Simulation summary

Formula	Symmetry	Case	Theory	Remark	Result
rhombohedral TlCrF6	No. 148	-	DFT-LDA	-	largest spin moment on one atom 2.657 μB
tetragonal La2AgCu4Ge3	No. 115	Ga_{Ge} defect (4-fold site), 1-in-12 replacement	DFT-LDA	-	density of states within about 0.4 eV of the Fermi level 0.425 states/eV per atom
monoclinic Ti4CN3	No. 13	(110)-oriented surface, 7.6 Å thick film	HSE	-	density of states within about 0.2 eV of the Fermi level 0.189 states/eV per atom
orthorhombic Sc2BiSbO8	No. 65	(010)-oriented surface, 10.4 Å thick film	MS1	-	electron affinity 6.32 eV
rhombohedral In5Bi	No. 155	In_{Bi}⁰ defect, periodic cell with 24 atoms	r²SCAN	-	density of states within about 0.4 eV of the Fermi level 0.459 states/eV per atom
orthorhombic Cu2ZnGeS2Se2	No. 31	-	SevenNet-l3i5 (machine-learned potential)	-	volume 20.8 Å³ per atom
Ni3Sn	P63/mmc	Co substituting for Sn, 1 in 6	HSE	doubtful: it includes the strain energy of another functional's geometry	substitution energy -0.30 eV
Cd3Zn3S2Se4	Pm	Te substituting for S (next to 2 Cd and 2 Zn), 1 in 4	r²SCAN	-	lattice constant a 7.192 Å; lattice constant b 4.128 Å; lattice constant c 10.23 Å; mean distance from the doped site to its 4 nearest neighbours 2.661 Å; change in volume per atom 3.183 %